Simulation summary

the reaction Rh(acac)(cod)* + H* → Rh(cod)* + Hacac* on Rh(211) precovered with 11.2 H per nm², 1.78 nm² cell, Hacac: acetylacetone (enol), acac: acetylacetonate, cod: 1,5-cyclooctadiene / harmonic transition-state theory on optB88-vdW//rev-vdW-DF2 (remark: the same calculation in rev-vdW-DF2 missed its lab check on clean surfaces' barriers; the barrier may be too high, as the path starts above the reactants' lowest state; the barrier may be too low, as DFT didn't follow the whole path; DFT didn't follow the whole path; may be too fast, as any rise to the separated fragments isn't counted) / base-10 logarithm of the per-site forward rate constant in s⁻¹ at 200 °C and unit coverages 1.7 / base-10 logarithm of the per-site forward rate constant in s⁻¹ at 300 °C and unit coverages 3.7 / base-10 logarithm of the per-site forward rate constant in s⁻¹ at 400 °C and unit coverages 5.1